Relaxed structures from a DFT study of a Si vacancy near the interface of HfO2/SiO2 on Si(110)

They can include metastable forms and reference structures, such as a clean host or a free molecule. Learned potentials proposed many of the starting structures, and made any amorphous part.

A periodic cell (H4Hf34O130Si121), relaxed in r2SCAN:
289
Lattice="10.8885 0 0 0 11.549 0 -0.6497 0.8591 35.8661" pbc="T T T"
Si 2.389 5.78 0.181
Si 8.024 5.911 0.305
Si 1.169 7.836 0.333
Si 6.708 7.879 0.287
Si 2.54 9.786 0.251
Si 7.897 9.949 0.334
Si 6.758 3.878 0.364
Si 6.486 0.29 0.508
Si 8.097 1.959 0.512
Si 2.578 2.054 0.459
Si 1.098 3.861 0.532
Si 1.219 0.142 0.562
Si 3.911 5.87 2.106
Si 5.299 7.806 2.212
Si 3.877 9.697 2.231
Si 5.344 3.98 2.286
Si 9.336 5.883 2.313
Si 10.724 7.823 2.311
Si 9.312 9.751 2.283
Si 5.166 0.104 2.386
Si 9.436 1.997 2.407
Si 3.926 2.085 2.37
Si 10.766 0.064 2.465
Si 10.695 3.956 2.452
Si 7.95 2.008 4.217
Si 6.643 3.978 4.245
Si 2.586 5.881 4.156
Si 1.188 7.79 4.245
Si 6.587 7.762 4.21
Si 2.594 9.675 4.234
Si 7.966 9.691 4.232
Si 6.614 11.624 4.234
Si 2.552 2.054 4.273
Si 1.213 3.978 4.314
Si 8.007 5.891 4.263
Si 1.264 11.621 4.317
Si 9.336 2.013 6.107
Si 3.931 2.048 6.176
Si 10.69 3.932 6.197
Si 5.295 3.975 6.181
Si 3.831 5.823 6.199
Si 9.364 5.877 6.211
Si 5.295 7.707 6.197
Si 10.74 7.789 6.19
Si 3.982 9.678 6.171
Si 9.352 9.706 6.157
Si 5.28 11.65 6.164
Si 10.719 11.635 6.156
Si 1.254 11.592 8.011
Si 2.528 2.022 8.073
Si 8.039 2.066 8.066
Si 6.684 3.993 8.101
Si 6.701 7.738 8.122
Si 1.215 7.782 8.117
Si 2.61 9.687 8.084
Si 7.972 9.722 8.085
Si 6.651 11.691 8.073
Si 2.393 5.73 8.199
Si 0.896 3.722 8.265
Si 8.187 5.821 8.258
Si 9.706 2.242 9.738
Si -0.174 11.672 9.826
Si 3.855 2.146 10.021
Si 5.314 4.013 10.022
Si 5.235 7.84 9.965
Si -0.113 7.881 10.05
Si 3.938 9.82 10.05
Si 9.34 9.775 9.994
Si 5.277 11.767 9.981
Si 3.876 5.889 10.066
Si 9.719 5.794 10.244
Si 2.176 2.366 11.726
Si 1.111 11.82 11.723
Si 6.78 0.362 11.793
Si 8.328 2.199 11.828
Si 6.891 4.05 11.809
Si 6.704 7.916 11.778
Si 8.105 6.042 11.885
Si 1.289 7.981 11.924
Si 8.025 9.875 11.946
Si 0.778 4.344 11.993
Si 2.522 6.006 12.025
Si 2.556 9.958 11.994
Si 5.161 0.632 13.492
Si 3.695 2.495 13.485
Si 5.361 4.147 13.503
Si 5.39 8.085 13.678
Si 4.177 10.071 13.723
Si -0.117 11.774 13.693
Si 4.076 6.079 13.813
Si -0.071 7.846 13.806
Si 9.491 9.755 13.843
Si 9.233 6.092 13.916
Si 9.27 1.988 14.087
Si 10.432 4.101 14.174
O 1.254 11.873 14.663
H 5.747 1.006 14.795
H 8.286 6.356 15.033
O 6.369 8.39 14.961
O 3.213 2.857 15.058
O 5.596 3.94 15.169
O 0.859 7.873 15.196
O 8.248 1.558 15.348
O 3.53 5.534 15.304
O 8.762 9.419 15.296
O 3.97 9.922 15.363
O 0.293 4.303 15.665
Si 4.075 4.055 15.817
Si 7.266 9.328 15.916
O 6.82 10.894 16.008
Si 1.248 11.595 16.245
O 0.435 10.208 16.431
Si 7.609 0.663 16.571
Si 0.974 8.687 16.576
Si 3.495 10.036 16.882
O 0.48 1.223 16.977
O 2.689 11.444 16.951
O 2.499 8.766 17.116
Si -0.106 4.562 17.2
O 9.432 5.455 17.344
O 4.014 3.92 17.406
O 7.173 8.626 17.354
O 6.534 1.488 17.49
O 8.76 11.691 17.6
O 0.052 8.046 17.709
O 10.412 3.23 18.035
O 1.086 5.296 18.02
O 4.554 10.033 18.108
Si 0.463 1.978 18.383
O 7.065 5.954 18.602
Si 8.654 5.822 18.69
O 1.925 2.351 18.995
Si 6.515 1.853 19.08
O 8.999 7.399 19.129
Hf 6.854 7.992 19.164
Si 10.507 8.049 19.243
O 7.316 3.213 19.326
Hf 3.644 3.75 19.331
Hf 9.107 11.179 19.464
O -0.123 1.052 19.615
Si 1.256 5.585 19.628
O 4.775 7.962 19.633
Si 4.235 9.543 19.644
O 5.004 2.104 19.722
O 7.253 0.655 19.941
O 2.843 5.627 19.863
O 7.72 9.666 19.89
O 0.578 7.016 20.029
O 10.388 9.495 19.959
O 8.998 5.052 20.076
O 2.732 9.841 20.106
O 0.58 4.395 20.485
O 5.029 4.821 20.463
Hf 6.999 4.595 20.71
O 5.23 10.164 20.755
O 6.698 6.766 20.993
Hf 1.604 1.504 21.055
O 2.995 2.996 21.121
Hf 4.477 6.673 21.386
O 9.037 11.339 21.511
Hf 6.92 10.811 21.604
O 3.173 12.067 21.764
Hf 10.089 4.708 21.918
Hf 4.587 2.139 21.964
O 6.385 3.101 22.041
O 3.079 7.997 21.997
O 0.721 11.239 21.974
O 9.535 7.486 22.077
Hf 2.485 10.033 22.119
Hf 9.99 9.473 22.214
O 8.065 5.067 22.517
O 7.793 9.256 22.601
O 5.653 12.049 22.619
O 9.443 2.92 22.68
O 1.013 2.195 22.815
O 3.404 5.606 22.779
Hf 7.723 7.165 22.802
O 0.942 8.818 22.931
O 0.516 5.588 22.988
O 5.597 7.434 23.087
Hf 10.131 0.916 23.215
Hf 1.78 7.017 23.44
O 3.755 2.911 23.71
Hf 7.569 2.944 23.736
O 3.777 10.049 23.741
O 8.219 1.008 23.857
O 9.793 10.529 23.879
O 5.974 4.702 24.433
Hf 4.008 4.856 24.516
Hf 4.869 8.519 24.608
O 6.276 10.152 24.616
Hf 4.964 11.708 24.566
Hf 1.9 2.313 24.732
O 8.327 6.754 24.743
O 6.046 1.902 24.793
O 3.324 7.148 24.823
O 0.177 1.176 25
O 3.122 0.788 25.247
O 2.073 4.293 25.255
O 0.68 6.828 25.356
Hf 8.269 10.55 25.388
O 7.957 3.543 25.636
Hf 7.143 5.467 26.004
O 5.856 7.101 25.985
O 9.711 9.235 25.982
Hf 9.791 7.354 26.113
O 8.864 12.042 26.463
O 3.885 5.425 26.636
O 4.499 9.251 26.592
O 5.259 11.818 26.628
Hf 6.45 2.357 26.736
Hf 1.74 5.685 26.793
O 1.594 2.058 26.877
Hf -0.116 12.072 27.036
O 7.364 9.838 27.054
O 4.401 2.57 27.186
O 8.57 6.151 27.325
Hf 3.247 0.803 27.404
O 6.226 4.289 27.395
Hf 4.452 7.35 27.449
O 1.728 10.846 27.369
O 0.133 4.675 27.559
O 2.439 7.553 27.597
Hf 5.723 10.213 27.91
O -0.136 7.424 27.981
Hf 1.112 9.044 28.259
Hf 4.39 4.186 28.413
O 6.821 1.643 28.513
O -0.439 1.755 28.474
O 2.45 4.56 28.463
O 10.369 10.444 28.462
Hf 1.03 3.045 28.692
O 5.348 8.509 28.932
Hf 9.76 5.673 28.97
O 4.891 6.066 29.018
O 4.287 11.441 29.009
O 2.621 1.833 29.262
O 8.247 4.617 29.724
O 8.033 11.287 29.655
Si 9.499 10.628 29.828
Si 7.306 1.156 29.963
O 0.184 4.331 30.126
O 1.72 8.953 30.072
O 4.677 3.291 30.303
O 9.199 9.167 30.357
Hf 4.094 1.136 30.591
O 8.339 2.185 30.633
O 9.742 6.734 30.645
Hf 5.346 7.212 30.629
O 6.022 0.91 30.907
O -0.463 11.463 30.852
O 7.216 7.52 31.028
Si 8.166 3.737 31.071
Si 8.775 7.882 31.213
O 3.978 8.39 31.368
Si 2.382 8.466 31.486
O 0.409 2.291 31.629
Si 0.045 3.878 31.696
Si 5.182 4.033 31.709
O 4.816 5.581 31.704
O 6.78 3.893 31.88
O 1.796 7.012 31.899
Si -0.226 0.869 32.117
O 9.385 4.076 32.11
O 3.29 11.746 32.121
O 1.112 4.624 32.652
O 1.971 9.483 32.662
O 4.42 3.069 32.802
O 8.97 8.284 32.771
O 9.273 1.053 32.921
Si 2.274 10.997 33.136
O 0.86 11.768 33.108
Si 1.293 6.162 33.169
O -0.178 6.583 33.658
Si 9.571 7.622 34.095
Si 4.351 2.994 34.434
Si 8.949 1.073 34.495
O 2.274 6.361 34.468
O 2.743 10.891 34.7
O 8.12 2.413 34.904
O 2.806 2.99 34.915
O 8.43 6.808 34.905
O 8.172 11.246 34.891
O 5.036 1.621 34.98
O 5.11 4.339 34.957
H 5.141 8.694 34.973
O 10.24 8.774 35.018
O -0.53 1.179 35.24
H -0.504 4.549 35.264

A periodic cell (H4Hf34O130Si121, charge +1, net moment 1 μB), relaxed in r2SCAN:
289
Lattice="10.8885 0 0 0 11.549 0 -0.6497 0.8591 35.8661" pbc="T T T"
Si 2.379 5.867 0.192
Si 1.156 7.927 0.341
Si 6.705 7.984 0.297
Si 2.533 9.877 0.268
Si 6.749 3.975 0.393
Si 8.012 6.009 0.362
Si 7.886 10.054 0.364
Si 2.57 2.162 0.496
Si 1.225 0.243 0.588
Si 6.476 0.395 0.551
Si 8.091 2.059 0.552
Si 1.08 3.961 0.571
Si 3.905 5.977 2.113
Si 5.293 7.915 2.216
Si 5.339 4.086 2.314
Si 10.703 7.929 2.322
Si 3.868 9.809 2.259
Si 9.309 9.872 2.305
Si 5.156 0.221 2.432
Si 3.912 2.201 2.413
Si 9.312 5.996 2.389
Si 10.761 0.181 2.489
Si 9.424 2.108 2.457
Si 10.676 4.071 2.49
Si 2.573 6.001 4.148
Si 6.599 7.906 4.203
Si 2.554 9.795 4.245
Si 7.967 9.827 4.248
Si 6.604 0.205 4.281
Si 7.965 2.129 4.294
Si 2.524 2.178 4.308
Si 6.643 4.088 4.273
Si 1.16 7.899 4.255
Si 1.238 0.197 4.351
Si 1.183 4.11 4.352
Si 7.987 6.011 4.358
Si 3.888 5.994 6.138
Si 5.274 7.891 6.136
Si 5.247 0.219 6.199
Si 10.7 0.204 6.197
Si 9.347 2.144 6.216
Si 3.896 2.17 6.213
Si 5.269 4.085 6.171
Si 10.706 7.907 6.202
Si 3.918 9.821 6.186
Si 9.334 9.827 6.179
Si 10.69 4.089 6.266
Si 9.326 6.006 6.361
Si 1.204 0.216 8.07
Si 6.619 0.217 8.103
Si 7.992 2.137 8.146
Si 2.509 2.167 8.122
Si 6.608 4.054 8.117
Si 2.543 5.992 8.106
Si 1.176 7.911 8.112
Si 6.596 7.912 8.085
Si 2.555 9.826 8.12
Si 7.969 9.825 8.109
Si 1.12 4.12 8.211
Si 7.946 5.982 8.35
Si -0.155 11.738 9.938
Si 3.857 2.14 10.04
Si 5.244 4.026 10.011
Si 3.901 5.958 10.049
Si 5.231 7.914 9.975
Si -0.139 7.97 10.049
Si 9.342 9.856 10.025
Si 5.25 11.76 10.005
Si 9.39 2.134 10.069
Si 3.889 9.858 10.074
Si 10.651 4.104 10.171
Si 8.394 5.899 10.987
Si 6.873 7.801 11.628
Si 6.909 4.114 11.666
Si 2.363 2.184 11.859
Si 1.279 7.903 11.902
Si 1.127 11.754 11.857
Si 6.632 11.756 11.89
Si 8.018 2.074 11.963
Si 2.573 5.972 12.022
Si 8.057 9.826 11.989
Si 2.562 9.861 12.039
Si 1.035 4.116 12.144
Si 9.274 5.997 13.259
Si 5.486 4.184 13.477
Si 3.894 2.432 13.563
Si 5.59 7.948 13.563
Si 5.135 0.45 13.655
Si -0.107 7.762 13.733
Si 4.231 9.863 13.739
Si 4.142 6.057 13.796
Si -0.206 11.837 13.758
Si 9.54 9.729 13.909
Si 10.368 4.035 14.025
H 8.017 6.224 14.035
Si 9.096 1.962 14.079
O 1.012 0.699 14.841
O 6.564 8.309 14.824
H 5.791 0.849 14.907
O 3.385 2.89 15.085
O 5.747 4.018 15.145
O 0.719 7.525 15.172
O 3.643 5.559 15.314
O 4.088 9.411 15.33
O 8.183 1.53 15.401
O 8.851 9.365 15.37
O 0.156 4.41 15.49
Si 4.236 4.1 15.842
Si 7.323 9.232 15.915
O 0.632 9.996 15.914
O 6.851 10.791 16.018
Si 1.295 11.442 16.197
Si 0.949 8.501 16.442
Si 7.577 0.587 16.613
O 2.845 11.241 16.578
Si 3.513 9.775 16.786
Si -0.15 4.454 17.071
O 2.44 8.577 17.073
O 9.346 5.246 17.343
O 7.12 8.499 17.317
O 4.159 3.933 17.421
O 0.591 0.546 17.46
O 6.482 1.393 17.519
O -0.319 2.954 17.643
O -0.062 8.178 17.631
O 8.751 11.652 17.619
O 1.002 5.214 17.912
O 4.495 9.876 18.063
Si 0.512 1.824 18.423
O 7.032 5.9 18.614
Si 8.62 5.741 18.68
O 1.959 2.292 18.988
Si 6.498 1.805 19.102
O 8.988 7.33 19.069
Hf 6.844 7.946 19.172
Si 10.475 8.031 19.184
O 7.284 3.181 19.309
Hf 3.662 3.716 19.333
Si 1.208 5.507 19.522
Hf 9.128 11.169 19.494
Si 4.207 9.476 19.633
O 2.791 5.533 19.748
O 4.764 7.902 19.663
O -0.201 1.186 19.765
O 4.998 2.051 19.758
O 7.725 9.638 19.839
O 0.571 6.968 19.887
O 7.267 0.629 19.959
O 10.373 9.454 19.955
O 8.972 4.998 20.075
O 2.717 9.806 20.11
O 0.524 4.332 20.397
O 5.005 4.809 20.488
Hf 6.979 4.557 20.717
O 5.228 10.144 20.691
O 6.713 6.733 20.997
Hf 1.592 1.518 21.102
O 2.996 2.986 21.135
Hf 4.504 6.664 21.439
O 9.017 11.292 21.528
Hf 6.902 10.767 21.584
O 3.158 12.052 21.796
Hf 10.087 4.647 21.897
Hf 4.579 2.111 21.989
O 3.086 7.977 22.008
O 0.712 11.222 21.99
O 6.379 3.072 22.05
O 9.545 7.452 22.065
Hf 2.478 10.016 22.128
Hf 9.983 9.439 22.216
O 8.076 5.03 22.517
O 7.774 9.206 22.561
O 5.657 12.009 22.618
O 9.432 2.873 22.674
O 3.399 5.583 22.785
Hf 7.743 7.129 22.804
O 1.001 2.2 22.851
O 0.528 5.551 22.933
O 0.94 8.791 22.927
O 5.607 7.407 23.096
Hf 10.125 0.884 23.239
Hf 1.773 6.986 23.439
O 3.746 2.896 23.728
Hf 7.57 2.921 23.747
O 3.784 10.029 23.741
O 8.229 0.988 23.905
O 9.765 10.484 23.883
O 5.973 4.698 24.437
Hf 4.006 4.841 24.53
Hf 4.872 8.501 24.618
O 6.288 10.129 24.628
Hf 4.971 11.683 24.577
O 6.038 1.889 24.791
Hf 1.9 2.297 24.759
O 8.332 6.757 24.752
O 3.323 7.129 24.822
O 0.182 1.135 25.016
O 3.13 0.772 25.264
O 2.067 4.284 25.267
O 0.666 6.805 25.347
Hf 8.276 10.543 25.422
O 7.953 3.532 25.642
Hf 7.145 5.459 26.012
O 5.853 7.091 25.994
O 9.738 9.247 26.025
Hf 9.792 7.36 26.126
O 8.861 12.037 26.5
O 3.88 5.418 26.645
O 4.498 9.246 26.589
O 5.273 11.815 26.638
Hf 6.445 2.348 26.743
Hf 1.733 5.678 26.801
O 1.588 2.053 26.893
O 7.367 9.815 27.077
Hf -0.117 12.066 27.064
O 4.399 2.567 27.194
O 8.572 6.152 27.331
Hf 3.247 0.801 27.415
O 6.223 4.284 27.399
O 1.728 10.843 27.386
Hf 4.442 7.343 27.454
O 0.128 4.674 27.576
O 2.43 7.552 27.599
Hf 5.719 10.207 27.914
O -0.135 7.421 27.994
Hf 1.11 9.049 28.274
Hf 4.389 4.186 28.422
O 6.819 1.657 28.528
O -0.438 1.757 28.499
O 2.45 4.56 28.471
O -0.511 10.454 28.505
Hf 1.026 3.052 28.71
O 5.319 8.514 28.938
Hf 9.759 5.687 28.984
O 4.888 6.067 29.027
O 4.29 11.442 29.018
O 2.624 1.838 29.269
O 8.244 4.631 29.735
O 8.036 11.301 29.676
Si 9.505 10.651 29.867
Si 7.306 1.169 29.977
O 0.189 4.355 30.143
O 1.73 8.977 30.086
O 4.666 3.302 30.327
O 9.221 9.196 30.418
Hf 4.096 1.144 30.592
O 8.337 2.201 30.65
Hf 5.337 7.232 30.632
O 9.731 6.749 30.664
O 6.021 0.925 30.922
O -0.474 11.505 30.891
O 7.207 7.551 31.018
Si 8.162 3.754 31.082
Si 8.765 7.897 31.233
O 3.981 8.414 31.395
Si 2.386 8.504 31.505
O 0.423 2.33 31.659
Si 0.044 3.914 31.714
Si 5.179 4.06 31.721
O 4.813 5.607 31.714
O 6.776 3.912 31.893
O 1.784 7.057 31.924
Si -0.229 0.916 32.147
O 9.38 4.1 32.123
O 3.279 11.794 32.14
O 1.094 4.671 32.683
O 1.977 9.525 32.682
O 4.415 3.133 32.843
O 8.919 8.28 32.805
O 9.275 1.133 32.957
O 0.846 11.804 33.146
Si 1.282 6.209 33.191
Si 2.267 11.042 33.152
O -0.181 6.636 33.704
Si 9.567 7.676 34.128
Si 8.95 1.173 34.527
Si 4.343 3.09 34.467
O 2.267 6.419 34.493
O 2.739 10.95 34.722
O 8.168 11.351 34.932
O 5.015 1.718 35.035
O 8.124 2.511 34.953
O 2.8 3.106 34.961
O 5.108 4.434 34.989
O 8.461 6.88 35.006
H 5.149 8.792 34.976
O 10.244 8.859 35.014
O -0.529 1.282 35.276
H -0.526 4.633 35.31

A periodic cell (H4Hf34O130Si121, charge +1, net moment 1 μB), relaxed in r2SCAN:
289
Lattice="10.8885 0 0 0 11.549 0 -0.6497 0.8591 35.8661" pbc="T T T"
Si 2.359 5.871 0.158
Si 7.985 6.023 0.234
Si 6.673 7.997 0.242
Si 2.505 9.888 0.233
Si 6.727 3.984 0.327
Si 1.141 7.933 0.306
Si 7.865 10.058 0.334
Si 1.194 0.249 0.546
Si 6.462 0.398 0.518
Si 8.067 2.07 0.503
Si 2.546 2.159 0.46
Si 1.063 3.962 0.526
Si 3.889 5.986 2.069
Si 9.298 6.004 2.235
Si 5.26 7.936 2.162
Si 3.846 9.829 2.21
Si 5.318 4.093 2.257
Si 10.685 7.943 2.275
Si 9.282 9.881 2.274
Si 5.139 0.234 2.394
Si 10.733 0.19 2.445
Si 9.403 2.12 2.408
Si 3.894 2.208 2.371
Si 10.653 4.081 2.437
Si 2.562 6.01 4.107
Si 6.563 7.92 4.141
Si 6.577 0.232 4.249
Si 7.945 2.147 4.245
Si 6.615 4.097 4.215
Si 7.951 6.031 4.155
Si 1.16 7.916 4.197
Si 2.548 9.813 4.197
Si 7.935 9.842 4.216
Si 1.224 0.206 4.297
Si 2.508 2.186 4.27
Si 1.177 4.115 4.293
Si 10.694 0.209 6.148
Si 9.353 2.152 6.147
Si 5.247 4.084 6.137
Si 3.866 5.991 6.102
Si 9.309 6.024 6.06
Si 5.268 7.886 6.107
Si 10.717 7.916 6.136
Si 3.933 9.832 6.127
Si 9.331 9.829 6.129
Si 5.204 0.258 6.161
Si 3.815 2.215 6.221
Si 10.667 4.121 6.191
Si 1.215 0.243 8.009
Si 8.059 5.953 8.033
Si 6.63 7.857 8.032
Si 1.234 7.975 8.038
Si 7.964 2.142 8.057
Si 6.619 4.078 8.057
Si 2.517 6 8.086
Si 7.961 9.798 8.056
Si 2.6 9.876 8.066
Si 6.596 11.739 8.059
Si 2.386 2.288 8.161
Si 0.897 4.27 8.26
Si 9.733 5.736 9.705
Si -0.099 7.837 9.947
Si -0.14 11.615 9.871
Si 9.186 1.764 10.024
Si 3.846 2.173 10.018
Si 5.295 4.036 10.001
Si 3.895 5.937 10.038
Si 5.277 7.863 9.957
Si 9.328 9.722 9.973
Si 3.929 9.82 10.04
Si 5.243 11.776 9.975
Si 8.323 5.85 11.638
Si 6.836 7.76 11.709
Si 2.321 2.18 11.831
Si 6.878 4.022 11.775
Si 1.137 11.707 11.778
Si 6.674 11.734 11.838
Si 1.254 7.864 11.885
Si 2.551 5.935 12.013
Si 2.558 9.824 11.99
Si 8.054 9.775 11.952
Si 8.118 2.065 12.051
Si 1.047 4.082 12.272
Si 5.405 4.106 13.519
Si 5.154 0.461 13.601
Si 3.818 2.377 13.573
Si 5.505 7.959 13.631
Si 4.192 9.892 13.733
Si -0.121 11.686 13.721
Si 9.323 5.943 13.757
Si 4.108 6.016 13.805
Si -0.059 7.755 13.798
Si 9.513 9.663 13.869
Si 9.263 1.885 14.169
Si 10.502 3.977 14.227
H 8.212 6.181 14.723
O 1.258 11.844 14.659
H 5.858 0.78 14.848
O 6.464 8.309 14.907
O 3.308 2.799 15.11
O 5.661 3.939 15.181
O 0.851 7.772 15.196
O 3.561 5.489 15.297
O 8.811 9.33 15.326
O 8.254 1.477 15.419
O 4 9.639 15.358
O 0.299 4.21 15.72
Si 4.141 4.033 15.852
Si 7.31 9.221 15.941
O 6.863 10.784 16.061
Si 1.299 11.516 16.235
O 0.475 10.132 16.381
Si 7.626 0.563 16.641
Si 0.964 8.6 16.578
O 2.773 11.324 16.848
Si 3.518 9.881 16.871
O 0.56 1.132 17.01
O 2.478 8.657 17.145
Si -0.113 4.484 17.251
O 4.078 3.912 17.434
O 9.421 5.373 17.36
O 7.178 8.49 17.352
O 6.54 1.392 17.532
O 8.806 11.617 17.633
O 0.013 8.005 17.708
O 1.079 5.238 18.042
O 10.424 3.134 18.056
O 4.566 9.917 18.1
Si 0.506 1.905 18.409
O 7.066 5.891 18.632
Si 8.655 5.76 18.712
O 1.96 2.307 19.01
Si 6.527 1.798 19.118
O 9.004 7.336 19.151
Hf 6.86 7.934 19.2
O 7.32 3.166 19.334
Si 10.508 7.994 19.258
Hf 3.673 3.711 19.363
Hf 9.138 11.121 19.508
O -0.079 0.983 19.638
Si 1.268 5.532 19.649
O 4.783 7.903 19.665
Si 4.245 9.483 19.658
O 5.018 2.052 19.753
O 2.856 5.575 19.869
O 7.737 9.617 19.883
O 7.279 0.61 19.974
O 0.597 6.97 20.029
O 10.405 9.439 19.978
O 9.014 4.991 20.092
O 2.749 9.81 20.117
O 0.594 4.344 20.506
O 5.042 4.778 20.5
Hf 7.015 4.547 20.731
O 5.254 10.121 20.745
O 6.72 6.721 21.01
Hf 1.626 1.468 21.086
O 3.015 2.962 21.145
Hf 4.495 6.636 21.425
O 9.051 11.291 21.538
Hf 6.927 10.769 21.621
O 3.191 12.033 21.792
Hf 10.106 4.664 21.943
Hf 4.602 2.108 22.003
O 3.094 7.965 22.011
O 0.738 11.203 21.999
O 6.407 3.056 22.057
O 9.557 7.443 22.094
Hf 2.502 9.998 22.14
Hf 10.008 9.431 22.243
O 8.083 5.026 22.537
O 7.806 9.21 22.6
O 5.667 12.006 22.633
O 9.459 2.877 22.695
O 1.029 2.166 22.836
O 3.41 5.575 22.803
Hf 7.745 7.127 22.819
O 0.532 5.549 23.007
O 0.96 8.785 22.951
O 5.614 7.405 23.1
Hf 10.15 0.88 23.24
Hf 1.792 6.984 23.462
O 3.763 2.892 23.734
Hf 7.59 2.911 23.755
O 3.796 10.02 23.756
O 8.239 0.974 23.886
O 9.801 10.49 23.9
O 5.986 4.688 24.445
Hf 4.02 4.838 24.545
Hf 4.892 8.494 24.626
O 6.3 10.127 24.628
Hf 4.98 11.677 24.587
O 6.054 1.879 24.791
Hf 1.913 2.298 24.754
O 8.343 6.744 24.757
O 3.341 7.129 24.836
O 0.19 1.151 25.018
O 3.136 0.767 25.263
O 2.082 4.282 25.278
O 0.69 6.818 25.366
Hf 8.287 10.541 25.415
O 7.965 3.523 25.651
Hf 7.157 5.453 26.016
O 5.868 7.087 26.001
O 9.738 9.233 26.019
Hf 9.804 7.35 26.128
O 8.868 12.038 26.492
O 4.521 9.246 26.604
O 5.286 11.816 26.645
Hf 6.447 2.35 26.74
O 3.89 5.424 26.655
Hf 1.747 5.684 26.813
O 1.598 2.05 26.89
O 7.379 9.816 27.07
Hf -0.108 12.072 27.056
O 4.396 2.573 27.173
O 8.581 6.147 27.335
Hf 3.257 0.797 27.414
O 6.228 4.285 27.398
O 1.737 10.844 27.382
Hf 4.463 7.346 27.465
O 0.139 4.668 27.57
O 2.451 7.558 27.612
Hf 5.744 10.207 27.929
O -0.117 7.41 27.991
Hf 1.117 9.048 28.264
Hf 4.395 4.182 28.416
O 6.787 1.689 28.541
O -0.431 1.755 28.498
O 2.456 4.563 28.482
O -0.512 10.457 28.471
Hf 1.034 3.049 28.701
O 5.359 8.506 28.95
Hf 9.768 5.674 28.98
O 4.899 6.061 29.033
O 4.298 11.439 29.02
O 2.632 1.836 29.263
O 8.004 11.31 29.623
O 8.244 4.633 29.736
Si 9.463 10.633 29.808
Si 7.29 1.176 29.974
O 0.185 4.337 30.139
O 1.717 8.983 30.082
O 4.674 3.294 30.31
O 9.121 9.158 30.268
Hf 4.095 1.141 30.591
O 8.333 2.197 30.64
O 9.746 6.75 30.649
Hf 5.342 7.215 30.642
O 6.02 0.918 30.935
O -0.529 11.451 30.874
Si 8.156 3.75 31.078
O 7.209 7.497 31.076
Si 8.765 7.898 31.187
O 3.974 8.401 31.378
Si 2.38 8.487 31.49
O 0.4 2.297 31.638
Si 0.034 3.886 31.706
Si 5.172 4.047 31.708
O 4.797 5.592 31.716
O 6.769 3.904 31.889
O 1.78 7.033 31.89
Si -0.263 0.881 32.114
O 9.375 4.085 32.121
O 3.252 11.777 32.115
O 1.081 4.651 32.675
O 9.011 8.382 32.717
O 1.975 9.494 32.682
O 4.395 3.101 32.806
O 9.243 1.112 32.921
Si 2.243 11.023 33.126
O 0.809 11.762 33.109
Si 1.267 6.197 33.16
O -0.195 6.642 33.666
Si 9.561 7.708 34.052
Si 4.316 3.071 34.43
Si 8.927 1.174 34.49
O 2.25 6.418 34.462
O 2.719 10.962 34.694
O 8.379 6.919 34.833
O 8.096 2.511 34.905
O 2.774 3.088 34.923
O 5.076 4.423 34.939
H 5.112 8.841 34.923
O 8.158 11.351 34.911
O 4.993 1.705 35.003
O 10.215 8.856 34.995
O -0.547 1.308 35.226
H -0.547 4.643 35.267
